DFT results

crystal & space group & case & functional & remark & result \\
\hline
bare amorphous InGaZnO4 & - & C atom (in C9H17N2Zr; bonded to H, 2 C and Zr; one of 5 alike) of reacted ZrCp(NMe2)3 (split into C9H17N2Zr (on O and Zn) and C2H6N (on Ga)), coverage 0.86 per nm² & HSE06 ΔSCF on r²SCAN+rVV10 geometries & not checked against measurements; one small patch, and a learned potential made the glass; other products may be lower & core-level C 1s binding-energy shift (relative to C bonded to H, 2 C and Zr in gaseous ZrCp(NMe2)3) 1.48 eV \\
4H-SiC & - & F$_\text{C}$–V$_\text{Si}$ center, 4H polytype, charge -1, on the Si site with 4 C at 1.88 to 1.89 Å and the C site with 4 Si at 1.88 to 1.90 Å, atom: C with 3 Si at 1.77 to 1.79 Å, 2.0 Å from the defect & HSE06 ΔSCF on r²SCAN geometries & such values missed their lab check & C 1s core-level shift relative to the same site in the perfect crystal -2.40 eV; C 1s XPS chemical shift vs. the mean of all carbon sites in the defect-free crystal -2.43 eV \\
SiO$_2$(101) (α-cristobalite, single SiOH: 4.9 nm⁻²) & - & C atom (in a molecule with no bond to the surface; bonded to 2 H, O and C) of intact adsorbed SiMe3(OEt), surface coverage 0.61 nm⁻² & r²SCAN ΔSCF on r²SCAN+rVV10 geometries & not checked against measurements & core-level C 1s binding-energy shift (relative to C bonded to 2 H, O and C in gaseous SiMe3(OEt)) 0.04 eV; initial-state part of the C 1s shift (relative to C bonded to 2 H, O and C in gaseous SiMe3(OEt)) 0.71 eV; final-state (screening) part of the C 1s shift (relative to C bonded to 2 H, O and C in gaseous SiMe3(OEt)) -0.67 eV \\
O-precovered Ru(0001) (0.25 ML, hcp sites, 2×2) & - & C atom (bonded to 2 H, C and Ru) of intact adsorbed (2,4-dimethylpentadienyl)(ethylcyclopentadienyl)ruthenium, surface coverage 0.99 nm⁻² & PBEsol ΔSCF on r²SCAN+rVV10 geometries & not checked against measurements & core-level C 1s binding-energy shift (relative to C bonded to 2 H, C and Ru in gaseous Ru(EtCp)(dmpd), after adding the adsorbate-free surface's work function) 0.06 eV \\
nitrided SiO2 on the polar faces of 4H-SiC & - & C atom (bonded to 4 Si at 1.72 to 1.85 Å; 7.1 Å from the defect's centre; 1.8 Å into the 4H-SiC from the interface at the Si face (0001) of 4H-SiC) at interstitial H (charge -1; 5.3 Å into the amorphous SiO2 from the interface at the Si face (0001) of 4H-SiC) in a stack & r²SCAN ΔSCF on HSE06 geometries & atoms' shifts narrowly missed their lab check; one small model of the interface; atoms move off their sites & C 1s core-level shift relative to the same atom in the defect-free structure -0.24 eV \\
monoclinic HfO$_2$ & P2$_1$/c & C$_\text{O}$–H$_\text{i}$ center, charge -1, on the O site with 4 Hf at 2.14 to 2.25 Å, atom: C with 1 H at 1.11 Å, 4 Hf at 2.16 to 2.25 Å and 4 O at 2.65 to 2.77 Å, part of the defect & PBEsol ΔSCF on r²SCAN geometries & such values missed their lab check & C 1s XPS chemical shift vs. interstitial C (q = +4) -10.44 eV \\
pristine AlN(10$\bar{1}$0) & - & C atom (bonded to 2 O and C, and to N of the surface) of intact adsorbed acetic acid, surface coverage 1.08 nm⁻² & HSE06 ΔSCF on r²SCAN+rVV10 geometries & not checked against measurements; at best metastable, as a reacted form is lower & C 1s core-level shift with respect to C bound to 2 O and another C in gaseous AcOH -2.76 eV \\
bare CoSi$_2$(111) slab whose topmost trilayer is Si–Co–Si & - & C atom (bonded to 3 H and O) of intact adsorbed SiMe3(OMe), surface coverage 0.91 nm⁻² & r²SCAN ΔSCF on r²SCAN+rVV10 geometries & not checked against measurements & core-level C 1s binding-energy shift (relative to C bonded to 3 H and O in gaseous SiMe3(OMe), after adding the adsorbate-free surface's work function) -0.48 eV; initial-state part of the C 1s shift (relative to C bonded to 3 H and O in gaseous SiMe3(OMe), after adding the adsorbate-free surface's work function) 1.87 eV; final-state (screening) part of the C 1s shift (relative to C bonded to 3 H and O in gaseous SiMe3(OMe), after adding the adsorbate-free surface's work function) -2.35 eV \\
bare (0001) surface of α-Al$_2$O$_3$ & - & C atom (in C3H5O2; bonded to 3 H and C) of reacted EtCOOH (split into C3H5O2 (on Al) and H (on O)), surface coverage 0.73 nm⁻² & r²SCAN ΔSCF on r²SCAN+rVV10 geometries & not checked against measurements; other products may be lower & core-level C 1s binding-energy shift (relative to C bonded to 3 H and C in gaseous EtCOOH) -0.60 eV; initial-state part of the C 1s shift (relative to C bonded to 3 H and C in gaseous EtCOOH) 0.04 eV; final-state (screening) part of the C 1s shift (relative to C bonded to 3 H and C in gaseous EtCOOH) -0.64 eV \\
bare Mo(110) & - & C atom (bonded to H and 2 C, and to 3 Mo of the surface) of intact adsorbed CoCp2, coverage 0.89 per nm² & PBEsol ΔSCF on r²SCAN+rVV10 geometries & not checked against measurements; partly dissociated, with a bond stretched by over 18% & shift in C 1s core ionisation energy (binding energy plus adsorbate-free surface work function) relative to carbon attached to 4 H in CH$_4$ gas -1.54 eV \\
pristine Ir(111) & - & C atom (bonded to 3 H and C) of intact adsorbed acetic acid, surface coverage 0.98 nm⁻² & PBEsol ΔSCF on r²SCAN+rVV10 geometries & not checked against measurements; the hole is probably overscreened in this small cell; a charge-transfer final state, so the main line may lie higher & C 1s core-level shift relative to C bonded to 3 H and one C in gas-phase AcOH after adding the work function of the adsorbate-free surface -0.31 eV \\
pristine Rh(111) & - & C atom (bonded to F and 2 C, and to Rh of the surface; one of 2 alike) of intact adsorbed hexafluorobutadiene, surface coverage 1.01 nm⁻² & r²SCAN ΔSCF on r²SCAN+rVV10 geometries & not checked against measurements & core-level C 1s binding-energy shift (relative to C bonded to 2 C and F in gaseous C4F6, after adding the adsorbate-free surface's work function) -3.75 eV; initial-state part of the C 1s shift (relative to C bonded to 2 C and F in gaseous C4F6, after adding the adsorbate-free surface's work function) -0.26 eV; final-state (screening) part of the C 1s shift (relative to C bonded to 2 C and F in gaseous C4F6, after adding the adsorbate-free surface's work function) -3.49 eV \\
bare Si(100), with buckled dimers (p(2×2)) & - & C atom (in C3H10NSi; bonded to 3 H and Si; one of 3 alike) of reacted SiMe3(NHSiMe3) (split into C3H9Si (on Si) and C3H10NSi (on Si)), coverage 0.85 per nm² & PBEsol ΔSCF on r²SCAN+rVV10 geometries & not checked against measurements; other products may be lower & core-level C 1s binding-energy shift (relative to C bonded to 3 H and Si in gaseous SiMe3(NHSiMe3)) -0.76 eV \\
pristine Cu(111) & - & C atom (bonded to 3 H and N; one of 4 alike) of intact adsorbed SiMe2(NMe2)2, surface coverage 1.14 nm⁻² & r²SCAN ΔSCF on r²SCAN+rVV10 geometries & not checked against measurements; the hole is probably overscreened in this small cell & C 1s XPS chemical shift vs. C bonded to 3 H and N in BDMADMS vapor with the adsorbate-free surface's work function added -0.31 eV; final-state (screening) part of the C 1s shift (relative to C bonded to 3 H and N in gaseous SiMe2(NMe2)2, after adding the adsorbate-free surface's work function) -2.19 eV \\
pristine RuAl(110) & - & C atom (in C10H9Ru; bonded to H, 2 C and Ru, and to Ru of the surface) of reacted RuCp2 (split into C10H9Ru (on Al and Ru) and H (on Ru)), surface coverage 1.00 nm⁻² & r²SCAN ΔSCF on r²SCAN+rVV10 geometries & not checked against measurements; other products may be lower & C 1s core-level shift (CLS) referenced to C with one H, 2 C and one Ru as neighbors in the free ruthenocene molecule, with the adsorbate-free substrate's work function added -0.84 eV; initial-state part of the C 1s shift (relative to C bonded to H, 2 C and Ru in gaseous RuCp2, after adding the adsorbate-free surface's work function) 1.80 eV; final-state (screening) part of the C 1s shift (relative to C bonded to H, 2 C and Ru in gaseous RuCp2, after adding the adsorbate-free surface's work function) -2.64 eV \\
pristine GaAs(110) & - & C atom (bonded to 3 H and C) of intact adsorbed EtSH, surface coverage 0.74 nm⁻² & HSE06 ΔSCF on r²SCAN+rVV10 geometries & not checked against measurements & C 1s XPS chemical shift from C bound to 3 H and one C in gas-phase CH3CH2SH -0.55 eV \\